r²SCAN ΔSCF run on a-InGaZnO4 (cooling rate 270 K/ps), O atom (neighbours Ga at 1.83 Å (which has 4 O), In at 2.10 Å (5 O), In at 2.30 Å (5 O)), defect-free, quenched sample 3 (remark: not checked against measurements; a learned potential made the glass) finished: core-level O 1s binding-energy shift (relative to its element's mean in the defect-free film) = -0.18 eV